{"formula": "rhombohedral Sr2SnPbH12 (strontium tin lead hydride)", "sg": "R-3, rhombohedral", "xc": "LDA", "remark": "doubtful: it includes the strain energy of another functional's geometry", "E_mix (ref. SrPbH6 and SrSnH6, both R-3) [meV per atom]": 1.352}